## reaction RuCp2* → Ru(Cp)* + (Cp)* on Ru(0001) precovered with 7.5 NH per nm², slab cell with a surface area of 1.59 nm²
r²SCAN+rVV10//rev-vdW-DF2 results
remark: the same calculation in rev-vdW-DF2 missed its lab check on clean surfaces' barriers; the barrier may be too high, as the path starts above the reactants' lowest state; DFT didn't follow the whole path
Ea from the adsorbed reactant: 1.83 eV
energy of the activated complex relative to the reactant in the gas phase: 0.80 eV